Computed values

Formula  Case  Functional  Remark  Surface deformation energy [eV]  Molecular deformation energy on adsorption [eV]  Interaction energy of the deformed adsorbate and surface [eV]  E_ads,nl (nonlocal dispersion part of the adsorption energy) [eV]
acetic acid adsorbed on bare GaN(10-10)  coverage 1.01 per nm², intact  r2SCAN+rVV10  at best metastable, as a reacted form is lower in r2SCAN+rVV10  0.56  2.63  -4.82  -0.34